DFT results

Within HSE06 hybrid DFT, Zr on Al's site in α-Al2O3 (R-3c) (in its lowest form at each charge) (remark: the supercell may bias an open shell's anisotropy; not checked against measurements) is found to have a biaxial strain coefficient of the formation energy, (001) plane, tensile strain positive, charge state q = 0 of -349 meV/%, a lowest slope of formation energy vs. tensile strain among defect orientations, uniaxial stress along [100], charge 0 of -130 meV/% and a dE_f/dε for uniaxial stress ∥ [100] (ε > 0 in tension, q = 0, max. over orientations) of -112 meV/%.

thermal ALD of Rh on Rh(111) from Rh(CH2CHCHCH2)Cp, then H2O (doses: 10 Pa for 2 s then 100 Pa for 10 s, with 5 s purges) was studied in a mean-field microkinetic model on r2SCAN+rVV10//rev-vdW-DF2 (worse than guessing on published processes) (remark: this model missed its lab check; the precursor already loosens a ligand as it lands; the model has no sink for the precursor's carbon, so any that stays limits growth; the slab's lower magnetic state isn't used; no growth of Rh, with solid C favoured; that may be false, as this functional puts deposition too far uphill; not yet steady), where its net Rh deposition per ALD cycle at 300 °C equals 0.0067 atoms/nm².